With transition-state theory on rev-vdW-DF2//r2SCAN+rVV10, we obtain for the reaction Hf(NEtMe)4 → C12H31HfN4* + H* (by C-H scission; Hf(NEtMe)4 = tetrakis(ethylmethylamido)hafnium) at a full inhibitor layer of acetylacetone (enol) (bound by Hacac → C5H7O2* + ½ H2; 2.7 per nm²), less one molecule per cell, on bare tungsten(110) (1.48 nm² cell, gas at 10 Pa) (remark: not checked against measurements; an unconfirmed saddle; other bonds change too; with estimated vibrations) a log10 of the reverse rate constant in s⁻¹ at 250 °C of 4.0.